Compound & Symmetry & System & Functional & Work function [eV] \\
\hline
IrZr3 & I-42m & (101) surface, slab thickness = 12.5 Å & HSE06 & 3.80 \\
Si6VW2 & C222 & (001) surface, slab thickness = 6.4 Å & HSE06 & 4.31 \\
La3Ir & - & (100) film, about 11 Å thick & HSE06 & 2.90 \\
GeSi5VW2 & Fmm2 & (010) surface, slab thickness = 6.8 Å & PBEsol & 4.52 \\
AgAuHf & P4/nmm & (100) surface, slab thickness = 5.1 Å & PBEsol & 4.03 \\
Pd2PtSn3Y3 & P-62m & (10-10) surface, slab thickness = 19.3 Å & HSEsol & 3.19 \\
Ga2PdRu & Fm-3m & (110) surface, slab thickness = 6.4 Å & r2SCAN+SOC & 4.80 \\
Ag3La4Sn & I4/mmm & (100) surface, slab thickness = 5.4 Å & r2SCAN+SOC & 2.84 \\